1. BiAlCrO6 [P42nm, no. 102], at 600 K: r2SCAN meta-GGA lattice thermal conductivity (a) 4.4 W/(m K), lattice thermal conductivity (b) 4.4 W/(m K), lattice thermal conductivity (c) 4.6 W/(m K)
2. lapieite (CuNiSbS3), p-type conduction: r2SCAN + SOC (remark: The undoped crystal's own electrons and holes change the coefficient by 10 μV/K or more up to 10¹⁹ per cm³ at 600 K and up to 10²⁰ at 900 K, and the second set's often at heavier doping and lower temperature too. Those values hang on the gap, and on giving electrons and holes the same relaxation time. r2SCAN usually makes a gap too narrow. HSE06 gives these bands a gap of 1.39 eV) highest power factor over relaxation time (300 K) 14 ×10¹⁰ W/(m K² s), highest power factor over relaxation time (600 K) 29 ×10¹⁰ W/(m K² s), highest power factor over relaxation time (900 K) 34 ×10¹⁰ W/(m K² s)